Computed values

A neutral N vacancy in ZrTa3N6 (P21/m) (N-rich) was studied in DFT-r2SCAN, where its formation energy equals 1.63 eV.
Within DFT-r2SCAN, a neutral N vacancy in Mg2GeSiN4 (Pmn21) (N-rich) is found to have a formation energy of 3.96 eV.
A neutral V_Te center in Zn3In2Te6 (C2) (under tellurium-rich conditions) was studied in r2SCAN+rVV10, where its formation energy equals 2.15 eV.
Within DFT-r2SCAN, a neutral V_Rh center in ScRhSi (Pnma) (under rhodium-rich conditions) is found to have a formation energy of 3.43 eV.
Within DFT-r2SCAN, a neutral V_Zn center in orthorhombic zinc germanium nitride (under zinc-rich conditions) is found to have a formation energy of 5.42 eV.
Within DFT-r2SCAN, a neutral S vacancy in AgBiPtS2 (Cmc21) (S-rich) is found to have a formation energy of 1.07 eV.
Within DFT-r2SCAN, a neutral Vac_C center in V2CdC (P63/mmc) (under carbon-rich conditions) is found to have a formation energy of 2.86 eV.
Within DFT-r2SCAN, a neutral Zn vacancy in ZnIn2Te4 (I-4) (Zn-rich) is found to have a formation energy of 2.67 eV.
Within r2SCAN+rVV10, a neutral V_Cd center in Pt2CdSb (Pbcm) (under cadmium-rich conditions) is found to have a formation energy of 2.43 eV.
Within r2SCAN+rVV10, a neutral V_Cd center in Mg2Cd2Te3Se (P-4m2) (under cadmium-rich conditions) is found to have a formation energy of 2.97 eV.
A neutral V_Ag center in Ag2Ga2Te3Se (C2) (under silver-rich conditions) was studied in r2SCAN+rVV10, where its formation energy equals 0.38 eV.
A neutral V_In center in InTaS2 (P-6m2) (under indium-rich conditions) was studied in r2SCAN+rVV10, where its formation energy equals 0.75 eV.